[FeF6]³⁻(aq) (octahedral sextet, five unpaired electrons) was studied in ωB97M-V/SMD//B3LYP-D4 with no outer waters, where its Fe–F Wiberg BO equals 0.28.